DFT results

- Li₄NH (lithium nitride hydride) [No. 88]: GGA-PBE mh* (harmonic average over directions) 2.511 m₀
- GaBP₂ [No. 160]: GGA-PBEsol (remark: doubtful: the gap is so narrow that the bands may be inverted) mh* (harmonic average over directions) 0.260 m₀
- SnWO₄ [No. 52]: GGA-PBE mh* (harmonic average over directions) 1.858 m₀
- Ag₇CuO₄ [No. 166]: r2SCAN meta-GGA (remark: doubtful: the gap is so narrow that the bands may be inverted) mh* (harmonic average over directions) 0.506 m₀
- Sn₅MgO₆ [No. 99], +1.5% biaxial strain in the (001) plane, other dimensions held: r²SCAN+D3(BJ) mh* (harmonic average over directions) 1.406 m₀, energy relative to the unstrained structure 4.255 meV/atom, avg. in-plane stress (+ = tension) 2.855 GPa
- inverse spinel magnesium orthostannate [No. 74], +4.5% shear strain between [010] and [001]: GGA-PBE (remark: doubtful) mh* (harmonic average over directions) 2.156 m₀
- NaH₆SO₆F [No. 146]: GGA-PBEsol mh* (harmonic average over directions) 3.922 m₀
- Sc₂ZnGeO₆ [No. 187]: GGA-PBEsol mh* (harmonic average over directions) 0.888 m₀
- Sc₅GaN₆ [No. 187]: GGA-PBEsol mh* (harmonic average over directions) 0.302 m₀
- MgSiN₂ (magnesium silicon nitride) [No. 160]: PBE+D3(BJ) (remark: doubtful) mh* (harmonic average over directions) 0.910 m₀
- NbBiPb₂O₆ [No. 25]: rVV10 (remark: doubtful) mh* (harmonic average over directions) 1.489 m₀
- LiCsO [No. 194]: GGA-PBE (remark: doubtful) mh* (harmonic average over directions) 0.863 m₀